Computed values

crystal, system, method, remark, result
gaseous Bi(OMe), name: methoxobismuth, binary-encounter-Bethe (BEB) theory on Hartree-Fock orbitals with an ωB97M-V threshold, this method missed its lab check, maximum total electron-impact ionization cross section 9.13 Å²
nitrogen vacancy near the Al2SiO5/GaN(0001) interface, "GaN (000-1) N-face against Al2SiO5, interface 2, 3.5 Å into GaN, site bonded to 4 Ga", HSE06, one site in one model, "spin-only total magnetic moment of the supercell, charge state -1 0.00 μB; smallest Ga-Ga interatomic distance across the vacant site (charge state -1) 2.70 Å"
second transition state in the aqueous cleavage of the Ge-H bond of Ge(SiH3)3-H (a cluster model of SiGe) by NH2O⁻, "3 further explicit waters, etchant at 1 mol/L, associative path; at this point: Ge-H breaks and H transfer", B3LYP-D4/C-PCM, -, Ge(central)–H(leaving) bond length 2.252 Å; unsigned wavenumber of the imaginary mode 707 1/cm
hydroxylated wurtzite ZnO(0001) with a bridging OH density of 5.6 × 10¹⁴ cm⁻², "O atom (bonded to C, and to Zn of the surface; accepting an H bond from O) of intact adsorbed HCOOH, surface concentration Γ = 0.92 nm⁻²", r²SCAN ΔSCF on r²SCAN+rVV10 geometries, "not checked against measurements; the slab has an unscreened polarization field; at best metastable, as a reacted form is lower; a bond of the surface opens", "O 1s BE shift (reference: O attached to C in HCOOH vapor) -4.48 eV; initial-state term of ΔE_B(O 1s) relative to O attached to C in HCOOH gas -2.37 eV; electronic relaxation part of the oxygen 1s XPS shift, referenced to O attached to C in HCOOH vapour -2.11 eV"